Compound & Space group & Functional & Result \\
\hline
BiGa2Se4 & #126 & r²SCAN+rVV10 & mh (∥ ab) 0.74 m_e; c-axis hole mass mh,c 2.7 m_e \\
AgGaLa2Te5 & #36 & r²SCAN+rVV10 & band gap pressure coefficient -45.9 meV/GPa; calculated slope of Eg versus the natural logarithm of volume 2.18 eV; calculated direct band gap deformation potential ∂Eg,dir/∂ln V 1.42 eV; B 47.5 GPa \\
B2MnO6Ti & #148 & r²SCAN+U & main component Vzz of the EFG tensor at Mn -1.57 ×10²¹ V/m²; quadrupole asymmetry parameter for manganese 0.00; Mn quadrupolar coupling magnitude 12.6 MHz; maximum manganese nuclear quadrupole resonance (NQR) frequency 3.77 MHz; main component Vzz of the EFG tensor at Ti -1.28 ×10²¹ V/m²; quadrupole asymmetry parameter for titanium 0.00 \\
HoGa3 & R-3m & DFT (r2SCAN) & CIE L* 87; a* (CIELAB colour) 1; color parameter b* 1; C*ab 1 \\